Calculated properties

In2Al4As5Sb (space group P3m1), +1% biaxial strain in the (0001) plane, other dimensions held by r2SCAN0 -> theoretical lowest direct bandgap 2.021 eV
NdNiAl2 (space group Cmcm) by GGA-PBEsol -> D_calc 5.844 g cm⁻³, mean NN distance 2.519 Å, unit-cell parameter a 4.057 Å, unit-cell edge length b 10.43 Å, c-axis lattice parameter 6.902 Å, mean distance between the neodymium site and the 13 closest atoms 3.197 Å
C4O2Se4 (space group P21/c), at 6 GPa by r2SCAN+D3(BJ)-ATM -> average volume per atom 15.1 Å^3/atom
InGa2TeSe2 (space group P3m1) by LDA (remark: doubtful: it includes the strain energy of another functional's geometry) -> E_form -0.42 eV per atom
Ti5Ta (space group P-62m), +2.4% uniaxial strain along [0001] by mTASK -> N(E) within ~0.2 eV of EF 1.218 states/eV per atom
C6H4Br2O2S (space group Pc) by DD-r2SCANH -> theoretical lowest direct bandgap 5.692 eV
Rb2PbTe2 (space group Ibam) by HSE (remark: doubtful) -> effective mass of electrons 0.91 m_e
NaLiZrF6 (space group P312), on the lattice of NaLiTiF6 by HSE06+BSE -> EB of the lowest-lying direct exciton 3.281 eV, optical gap (lowest bright exciton) 6.375 eV, refractive index n at 589 nm with electron-hole interaction 1.575